Calculated properties

LAK on r²SCAN geometries predicts that an O atom (neighbours Zn at 1.90 Å (which has 4 O), Zn at 1.96 Å (4 O), Zn at 1.98 Å (4 O), Zn at 2.05 Å (5 O); 2.6 Å from the defect) at interstitial H (charge -1; as H on metal; nearest metals Zn at 1.6 Å, Zn at 1.7 Å, Zn at 2.5 Å, Zn at 2.9 Å and Zn at 3.1 Å) in underdense amorphous InGaZnO₄ of density 5.53 g/cm³ (remark: such values missed their lab check; a learned potential made the glass; usually not the lowest form at this charge; includes a lasting rearrangement of the glass) has a quadrupole coupling C_Q of ¹⁷O of 2.29 MHz and a field-gradient asymmetry η of 0.47.
LAK on r²SCAN geometries predicts that an O atom (bonded to 4 In; 3.28 Å from the defect) at an O vacancy holding two H (charge +2; as one H on metal and a hydroxyl; the missing O was bonded to 4 In; nearest metals In at 2.0 Å, In at 2.3 Å, In at 2.4 Å, In at 3.0 Å and In at 3.7 Å) in non-crystalline In₂O₃ (remark: such values missed their lab check; a learned potential made the glass) has a quadrupole coupling C_Q of ¹⁷O of 3.26 MHz.
LAK on r²SCAN geometries gives an O atom (bonded to 3 In at 2.01 to 2.21 Å) in amorphous In-Ga-Zn oxide (In:Ga:Zn = 3:1:2) (defect-free, quenched sample 5) (remark: such values missed their lab check; a learned potential made the glass) a quadrupole coupling C_Q of ¹⁷O of 3.92 MHz.
r²SCAN gives an O atom (bonded to 2 In and 2 Zn; 2.95 Å from the defect) at an O vacancy holding two H (charge +2; as one H on metal and a hydroxyl; the missing O was bonded to 1 In and 3 Zn; nearest metals Zn at 1.7 Å, Zn at 2.2 Å, Zn at 2.2 Å, In at 2.5 Å and Zn at 3.0 Å) in amorphous indium gallium zinc oxide with an atomic ratio of In:Ga:Zn = 2:1:3 (remark: such values missed their lab check; a learned potential made the glass) a quadrupole coupling C_Q of ¹⁷O of 5.20 MHz and a field-gradient asymmetry η of 0.26.